{"formula": "monoclinic ZrO2", "sg": "P2_1/c", "case": "Ge incorporated on the Zr sublattice (Ge_Zr), charge +1, spin 1/2, about C1 symmetry, nucleus: Zr with 7 O at 2.03 to 2.22 Å, 2.21 Å from the atom with the most spin", "xc": "PBEsol on HSE06 geometries", "remark": "the isotropic part is numerically unsure by about 3 MHz; the isotropic part lacks core polarization", "isotropic component of the ⁹¹Zr hyperfine tensor [MHz]": 8.10}